Calculated properties

| Formula | Symmetry | Functional | Magnetic moment per atom [Bohr magnetons per atom] |
|---|---|---|---|
| CuMgF$_5$ | P2$_1$/c, no. 14 | DFT (r2SCAN) | 0.00 |
| NaEuCr$_2$O$_8$ | I-4m2, no. 119 | DFT (r2SCAN) | 0.00 |
| SrMnP | P4/nmm | r2SCAN+rVV10 | 0.00 |
| Ce$_2$PdGa$_{10}$ | I4/mmm, no. 139 | DFT (r2SCAN) | 0.00 |